Calculated properties

DD-r2SCAN + one-dimensional multiphonon theory with HSE06 coupling run on monoclinic ZrO2 (P21/c, No. 14), C interstitial (C_i), total magnetic moment 0 μB for q = +2 and 1 μB for q = +1 (remark: one charge is never the lowest (negative U); from an extrapolated curve; other routes probably dominate; depends on where the coupling is taken; such values missed their lab check badly, and real capture can be far faster) finished: direct NMP electron capture cross section, 300 K, charge state +2 = 1.5e-16 cm²
r2SCAN + one-dimensional multiphonon theory with HSE06 coupling run on sapphire (Al2O3), Al-site Cu (CuAl), total magnetic moment 1 μB for q = -1 and 0 μB for q = -2 (remark: such values missed their lab check badly, and real capture can be far faster) finished: direct NMP electron capture cross section, 300 K, charge state -1 = 2.8e-22 cm²
DD-r2SCAN + one-dimensional multiphonon theory with HSE06 coupling run on anatase (TiO2), Ti vacancy (VTi), overall spin moment 2 μB when the defect charge is 0, 1 μB when it is -1, metastable arrangement when it is 0 (remark: one charge is never the lowest (negative U); one vibration describes it poorly; other routes probably dominate; such values missed their lab check badly, and real capture can be far faster) finished: direct NMP electron capture cross section, 300 K, charge state 0 = 1.2e-20 cm²
HSE06 + one-dimensional multiphonon theory run on Si, C interstitial complexed with substitutional B (C_i–B_Si), total magnetic moment 0 μB for q = +1 and 1 μB for q = 0 (remark: one vibration describes it poorly; from an extrapolated curve; other routes probably dominate; such values missed their lab check badly, and real capture can be far faster) finished: direct NMP electron capture cross section, 300 K, charge state +1 = 6.1e-21 cm², direct NMP electron capture cross section, 450 K, charge state +1 = 1.6e-18 cm², C_n (300 K, direct multiphonon capture, defect charge q = +1 before capture) = 1.3e-13 cm³/s, apparent activation energy for thermally activated electron capture, from σ_n(T) near 300 K, capture at charge +1 = 0.44 eV